Simulation summary

ωB97M-V//r2SCAN+rVV10 run on GaMe adsorbed on α-cristobalite SiO2(101) with 4.9 single silanols per nm², coverage 0.61 per nm², reacted: split into GaOH (with OH from the surface, unbound) and CH3 (on Si), 1 Ga-C bond opened (remark: the same calculation in r2SCAN+rVV10 missed its lab check; other products may be lower) finished: reactive adsorption energy from the gas (negative if exothermic) = -1.05 eV
ωB97M-V//r2SCAN+rVV10 run on benzaldehyde adsorbed on Si(100)-(2×1), with one H on each dimer atom, coverage 0.85 per nm², reacted: C7H7O (with H from the surface, on Si) (remark: not checked against measurements; other products may be lower) finished: reactive adsorption energy from the gas (negative if exothermic) = -1.87 eV